Formula & Symmetry & Method & ΔE$_{hull}$ [meV per atom] & Atomization energy per atom [eV/atom] & Calculated density [g/cc] & Formation energy with SOC [eV/atom] \\
\hline
Ba$_3$Sb$_4$ & Fdd2 & r2SCAN+rVV10 & 0.0 & 3.66 & 5.40 & -1.108 \\